Calculated properties

gaseous FeH, name: iron monohydride / ωB97M-V//ωB97X-D3(BJ) / weight of Fe-centered 4s orbitals in the vertical-ionization hole orbital 55 % / weight of Fe-centered 3d orbitals in the vertical-ionization hole orbital 44 % / rms radius of the orbital vacated by ionization without geometry relaxation 1.5 Å
gaseous FeF, name: iron monofluoride / ωB97M-V//ωB97X-D3(BJ) (remark: a ground state's spin is unsure) / weight of Fe-centered 4s orbitals in the vertical-ionization hole orbital 78 % / weight of F-centered 2p orbitals in the vertical-ionization hole orbital 5 % / ionized-orbital character not attributable to occupied free-atom shells (vertical ionization) 13 % / rms radius of the orbital vacated by ionization without geometry relaxation 1.6 Å